A Ga atom (bonded to 4 O at 1.80 to 1.94 Å) (the higher in coupling of 2 such) in amorphous In-Ga mixed oxide with a molar In-to-Ga ratio of 1:5 (quenched structure 5, no defects) was studied in HSE06 on r²SCAN geometries (remark: such values missed their lab check; a learned potential made the glass), where its ⁷¹Ga C_Q equals 23.5 MHz.
A Ga atom (bonded to 4 O; 3.60 Å from the defect) at interstitial H (charge -1; as H on metal; nearest metals Ga at 1.6 Å, Zn at 2.7 Å, Ga at 3.1 Å, Ga at 3.2 Å and Zn at 3.3 Å) in a-In–Ga–Zn–O with cation ratio In:Ga:Zn = 1:4:1 was studied in HSE06 on r²SCAN geometries (remark: such values missed their lab check; a learned potential made the glass; usually not the lowest form at this charge; the sign means little, as η is near 1), where its ⁷¹Ga C_Q equals 13.3 MHz.
A Ga atom (bonded to 4 O; 3.94 Å from the defect) at an O vacancy holding one H (charge +1; as H on metal; the missing O was bonded to 3 Ga; nearest metals Ga at 1.6 Å, Ga at 2.0 Å, Ga at 3.0 Å, Ga at 3.1 Å and Zn at 3.3 Å) in amorphous Ga-Zn mixed oxide with a molar Ga-to-Zn ratio of 5:1 was studied in r2SCAN meta-GGA (remark: such values missed their lab check; a learned potential made the glass; includes a lasting rearrangement of the glass), where its ⁷¹Ga C_Q equals -10.7 MHz and its electric field gradient asymmetry parameter equals 0.84.